First-principles data

Q: What does DFT-PBEsol give for VTiSi2 [Pmmm]?
A: The formation enthalpy is -0.49 eV per atom.

Task: estimate the DFT-PBEsol result for As2In4PSb [Pmm2] (remark: without LO-TO splitting).
Answer: ω_max(Γ) 301 cm^-1